formula; space group; system; functional; result
Mg3Y3RhPd2; P-62m; -; SevenNet-l3i5 (machine-learned potential); volume 21.7 A^3/atom
Al3BN2P2; P3m1; neutral H interstitial, 32-atom supercell; DFT-r2SCAN; largest displacement of a host atom 0.145 Å